Simulation summary

## CaLa₄Y₂ [R3̄m]
r2SCAN meta-GGA results
average Bader charge of La: -0.19 e
average Bader charge of Y: 0.16 e

## lithium uranate (Li₂UO₄) [Pnma]
r2SCAN meta-GGA results
average Bader charge of Li: 0.90 e
average Bader charge of U: 3.01 e
average Bader charge of O: -1.20 e

## Ca₄Pt [Cmce]
r2SCAN+rVV10 results
average Bader charge of Ca: 0.79 e
average Bader charge of Pt: -3.17 e

## Ba₄AuTe₃ [Pmmm]
r2SCAN+rVV10 results
average Bader charge of Ba: 1.37 e
average Bader charge of Au: -1.24 e
average Bader charge of Te: -1.42 e

## YAu₃ [Fm3̄m]
r2SCAN meta-GGA results
average Bader charge of Y: 1.86 e
average Bader charge of Au: -0.62 e

## ordered AgTe₀.₅Se₀.₅ [P1]
r2SCAN+rVV10 results
average Bader charge of Ag: 0.26 e
average Bader charge of Te: -0.05 e
average Bader charge of Se: -0.47 e

## C₁₂H₈CuN₄O₂ [P1̄]
r2SCAN+rVV10 results
average Bader charge of Cu: 1.17 e
average Bader charge of C: 0.51 e
average Bader charge of O: -1.26 e
average Bader charge of N: -1.39 e
average Bader charge of H: 0.11 e

## CaNi₂P₄ [Fddd]
r2SCAN meta-GGA results
average Bader charge of Ca: 1.47 e
average Bader charge of Ni: 0.04 e
average Bader charge of P: -0.39 e

## CaMn₄Al₈ [I4/mmm]
r2SCAN meta-GGA results
average Bader charge of Ca: 1.32 e
average Bader charge of Mn: -0.84 e
average Bader charge of Al: 0.26 e

## C₆H₁₆Cl₂N₄O₁₀ [P2₁/c]
r2SCAN+rVV10 results
average Bader charge of C: 0.75 e
average Bader charge of H: 0.29 e
average Bader charge of O: -1.09 e
average Bader charge of N: -1.22 e
average Bader charge of Cl: 3.31 e

## ThNCl [P4/nmm]
r2SCAN meta-GGA results
average Bader charge of Th: 2.50 e
average Bader charge of N: -1.71 e
average Bader charge of Cl: -0.79 e

## MgRh2Bi2 [Pmmn]
r2SCAN meta-GGA results
average Bader charge of Mg: 1.60 e
average Bader charge of Rh: -0.97 e
average Bader charge of Bi: 0.17 e

## Ir₂Ge₃ [R3̄c]
r2SCAN meta-GGA results
average Bader charge of Ir: -0.81 e
average Bader charge of Ge: 0.54 e

## cascandite (CaScSi₃O₈(OH))
r2SCAN meta-GGA results
average Bader charge of Ca: 1.66 e
average Bader charge of Sc: 2.17 e
average Bader charge of H: 0.66 e
average Bader charge of Si: 3.33 e
average Bader charge of O: -1.61 e

## SrFe₂PN [Cmcm]
r2SCAN meta-GGA results
average Bader charge of Sr: 1.41 e
average Bader charge of Fe: 0.68 e
average Bader charge of P: -1.24 e
average Bader charge of N: -1.52 e

## Ni₃SnSb₅ [P2/m]
r2SCAN meta-GGA results
average Bader charge of Ni: -0.35 e
average Bader charge of Sn: 0.41 e
average Bader charge of Sb: 0.13 e

## Sc₂VB₆ [P6/mmm]
r2SCAN meta-GGA results
average Bader charge of Sc: 1.58 e
average Bader charge of V: 1.28 e
average Bader charge of B: -0.74 e

## VFe2Pd [P4/mmm]
r2SCAN meta-GGA results
average Bader charge of V: 0.97 e
average Bader charge of Fe: 0.04 e
average Bader charge of Pd: -1.04 e

## Ba₄AuS₃ [Pmmm]
r2SCAN+rVV10 results
average Bader charge of Ba: 1.40 e
average Bader charge of Au: -1.19 e
average Bader charge of S: -1.47 e

## C₂₂H₂₄O₄S₂ [P1̄]
r2SCAN+rVV10 results
average Bader charge of C: 0.15 e
average Bader charge of H: 0.06 e
average Bader charge of O: -1.19 e
average Bader charge of S: -0.01 e

## Fr₂RbYBr₆ [Fm3̄m]
r2SCAN+rVV10 results
average Bader charge of Fr: 0.89 e
average Bader charge of Rb: 0.82 e
average Bader charge of Y: 2.09 e
average Bader charge of Br: -0.78 e

## NaPTeO₅ [P1̄]
r2SCAN meta-GGA results
average Bader charge of Na: 0.90 e
average Bader charge of P: 3.86 e
average Bader charge of Te: 2.50 e
average Bader charge of O: -1.45 e

## BiScS₂ [P3m1]
r2SCAN+rVV10 results
average Bader charge of Bi: 0.54 e
average Bader charge of Sc: 1.85 e
average Bader charge of S: -1.19 e

## BaP4O11 [P21/c]
r2SCAN meta-GGA results
average Bader charge of Ba: 1.77 e
average Bader charge of P: 3.86 e
average Bader charge of O: -1.57 e